Calculated properties

zinc-blende cobalt(II) selenide
functional: DFT (r2SCAN)
highest magnetic moment on any atom: 2.24 μ_B
magnetisation μ0M: 0.00 T
E(lowest non-FM order) − E(FM): -198.4 meV per magnetic atom

V2Mn5Co2Ga3 (I-4m2)
functional: DFT (r2SCAN)
highest magnetic moment on any atom: 3.52 μ_B
magnetisation μ0M: 0.12 T
magnitude of the spin polarization at the Fermi level: 33 %

TaCo4Ga3 (I4/mmm)
functional: DFT (r2SCAN)
highest magnetic moment on any atom: 0.84 μ_B
magnetisation μ0M: 0.32 T
magnitude of the spin polarization at the Fermi level: 11 %
E(lowest non-FM order) − E(FM): 8 meV per magnetic atom

VSiF8 (Pmna)
functional: r²SCAN+U+rVV10
highest magnetic moment on any atom: 0.75 μ_B
magnetisation μ0M: 0.00 T
E(lowest non-FM order) − E(FM): -9 meV per magnetic atom

MoOF3 (molybdenum oxytrifluoride) (Cm)
functional: r²SCAN+U+rVV10
highest magnetic moment on any atom: 0.95 μ_B
magnetisation μ0M: 0.00 T
E(lowest non-FM order) − E(FM): -26 meV per magnetic atom

Ta2Fe3Co (P63/mmc)
functional: DFT (r2SCAN)
highest magnetic moment on any atom: 2.48 μ_B
magnetisation μ0M: 1.19 T
magnitude of the spin polarization at the Fermi level: 3 %
E(lowest non-FM order) − E(FM): 9 meV per magnetic atom

CuNb2O6 (copper niobate) (I222)
functional: DFT (r2SCAN)
highest magnetic moment on any atom: 0.66 μ_B
magnetisation μ0M: 0.00 T
E(lowest non-FM order) − E(FM): -6 meV per magnetic atom

GaCrF6 (R32)
functional: r²SCAN+U
highest magnetic moment on any atom: 2.41 μ_B
magnetisation μ0M: 0.00 T
E(lowest non-FM order) − E(FM): -4 meV per magnetic atom